CuAl₂O₄ (copper aluminate) in P1 by r2SCAN+U -> ΔEf -2.60 eV per atom; vs measured: CuAl2O4 (Fd-3m): formation enthalpy -1823 kJ/mol (298 K)
Zr₄Bi₃ in I4̄3d by r2SCAN -> ε″ (interband, 3 eV) 12, ε″ (interband, 5 eV) 12
PdAu₂F₈ in P2₁/c by r2SCAN -> maximum spin moment within an atomic sphere 1.38 Bohr magnetons, average spin splitting within 1 eV below the valence band maximum 0.008 eV, mean spin splitting ⟨ΔEs⟩ of the empty bands (lowest 1 eV) 0.020 eV, energy by which the best altermagnetic configuration is favored over the best non-altermagnetic one 1.2 meV per magnetic atom
NiPd₁₄Ga in Amm2 by r2SCAN -> total magnetic moment per atom 0.28 Bohr magnetons per atom
MnCo₃Ga₄ in P4/mmm by r2SCAN+SOC -> spin part of the magnetisation 0.26 T
Fe2Co3Ge in P-3m1 by r2SCAN -> DOS at the Fermi level 0.21 per eV per atom
MgHf₃Ir₄ in R3̄m by r2SCAN -> volume-normalized absorption cross section of a small nanosphere in water (400–700 nm) 14 μm²/μm³, volume-normalized absorption cross section of a small nanosphere in water (700–1350 nm) 7.6 μm²/μm³
RhAg₂Zn₅ in I4/mmm by r2SCAN -> spectral width of the hyperbolic regime 0.00 eV, average interband contribution to Im(ε) in the 800–2500 nm range 30
V₅Mn₄P₄ in I4/m by r2SCAN -> V 3d electron count per atom (filled states) 4.1, vanadium 3d band centre (filled states only, Fermi level at zero) -2.29 eV, Mn 3d electron count per atom (filled states) 5.9, manganese 3d band centre (filled states only, Fermi level at zero) -2.60 eV, P 3p electron count per atom (filled states) 3.8, phosphorus 3p band centre (filled states only, Fermi level at zero) -5.43 eV
Hf₂FePdBi₂ in I4̄2d by r2SCAN shifted to the HSE06 gap -> calculated E_onset − Eg 0.18 eV, lowest photon energy with direct absorption coefficient α_dir ≥ 10 μm⁻¹ 1.77 eV, optical absorption coefficient for vertical transitions at a wavelength of 589 nm 37 per μm, photovoltaic efficiency limit of a 0.5 μm film from direct optical transitions 27.8 %
CsRbVS₃ in C2/m by r2SCAN+rVV10 -> energy separation ΔE to the next valence band 1.25 eV
Y₃MgIn₂ in P4/mmm by r2SCAN -> CIELAB lightness 81, colour parameter a* 2, CIELAB b* 0.00, CIELAB chroma C* 2
Cd₂FeGeO₄ in P1 by r2SCAN+U -> Vzz at the Fe nucleus 15.4 ×10²¹ V/m², Fe quadrupolar asymmetry parameter ηQ 0.33, Vzz at the Ge nucleus -3.06 ×10²¹ V/m², Ge quadrupolar asymmetry parameter ηQ 0.47, absolute value of the nuclear quadrupole coupling constant of germanium 14.5 MHz, highest Ge NQR frequency 2.37 MHz
La2HgO4 in C2/m by r2SCAN -> energy separation ΔE to the next valence band 0.01 eV
CaAgAu2Zn2 in P-3m1 by r2SCAN -> Ag 4d electron count per atom (filled states) 9.9, silver 4d band centre (filled states only, Fermi level at zero) -4.95 eV, Au 5d electron count per atom (filled states) 9.8, gold 5d band centre (filled states only, Fermi level at zero) -4.82 eV, Zn 3d electron count per atom (filled states) 10, zinc 3d band centre (filled states only, Fermi level at zero) -7.58 eV
LaPO₄ (lanthanum phosphate) in I4₁/a by r2SCAN -> Vzz at the O nucleus 9.11 ×10²¹ V/m², O quadrupolar asymmetry parameter ηQ 0.28, absolute value of the nuclear quadrupole coupling constant of oxygen 5.64 MHz, highest O NQR frequency 1.67 MHz